{"compound": "rhombohedral Al4AgCo2Ir(11-20) slab", "space_group": "R-3m", "system": "d_slab = 4.2 Å", "method": "HSE06", "remark": "doubtful: it includes the strain energy of another functional's geometry", "specific surface energy [J/m^2]": 1.73}
{"compound": "tetragonal CdPb2SSe2(100) slab", "space_group": "I4mm", "system": "d_slab = 8.4 Å", "method": "HSE06", "specific surface energy [J/m^2]": 0.17}
{"compound": "tetragonal In2CuAgSe4(100) slab", "space_group": "I-42m", "system": "d_slab = 14.8 Å", "method": "HSE06", "remark": "doubtful: it includes the strain energy of another functional's geometry", "specific surface energy [J/m^2]": 0.77}
{"compound": "Ca3PdNi", "space_group": "P21/m", "system": "(010) surface, 6.2 Å film", "method": "PBEsol", "specific surface energy [J/m^2]": 0.78}
{"compound": "orthorhombic TiHfSi4(110) slab", "space_group": "F222", "system": "d_slab = 8.4 Å", "method": "r²SCAN", "remark": "doubtful: it includes the strain energy of another functional's geometry", "specific surface energy [J/m^2]": 2.23}
{"compound": "trigonal InBaTeO6(11-20) slab", "space_group": "P312", "system": "d_slab = 5.5 Å", "method": "HSE06", "remark": "doubtful: it includes the strain energy of another functional's geometry", "specific surface energy [J/m^2]": 0.84}
{"compound": "tetragonal InY3Mg2(110) slab", "space_group": "P4/mmm", "system": "d_slab = 5.3 Å", "method": "r²SCAN+D3(BJ)-ATM", "specific surface energy [J/m^2]": 1.17}
{"compound": "HfMn4P2", "space_group": "P42/mnm", "system": "(100) surface, 10.1 Å film", "method": "PBEsol", "remark": "doubtful", "specific surface energy [J/m^2]": 2.85}
{"compound": "ZnMoO4", "space_group": "P2/c", "system": "(110) surface, 7.2 Å film", "method": "PBEsol", "specific surface energy [J/m^2]": 0.60}
{"compound": "tetragonal SnTaTi(001) slab", "space_group": "I4/mmm", "system": "d_slab = 14.6 Å", "method": "PBEsol", "specific surface energy [J/m^2]": 0.99}
{"compound": "hexagonal W2NbZrN4(11-20) slab", "space_group": "P-6m2", "system": "d_slab = 4.4 Å", "method": "HSE06", "remark": "doubtful: it includes the strain energy of another functional's geometry", "specific surface energy [J/m^2]": 2.10}
{"compound": "Au5Zn4Ge", "space_group": "P4/mmm", "system": "(110) surface, 9.1 Å film", "method": "optPBE-vdW", "remark": "doubtful: it includes the strain energy of another functional's geometry", "specific surface energy [J/m^2]": 0.59}
{"compound": "tetragonal ZnAgAsO4(100) slab", "space_group": "I-4", "system": "d_slab = 12.4 Å", "method": "r²SCAN", "specific surface energy [J/m^2]": 0.69}
{"compound": "Li2RaSnSe4", "space_group": "I-42m", "system": "(100) surface, 3.6 Å film", "method": "HSE06", "specific surface energy [J/m^2]": 0.33}
{"compound": "tetragonal NbTa8(110) slab", "space_group": "I4/mmm", "system": "d_slab = 7.0 Å", "method": "r²SCAN+SOC", "remark": "doubtful: it includes the strain energy of another functional's geometry", "specific surface energy [J/m^2]": 2.64}
{"compound": "tetragonal VFr2OF5(100) slab", "space_group": "I4mm", "system": "d_slab = 6.3 Å", "method": "HSE06", "specific surface energy [J/m^2]": 0.11}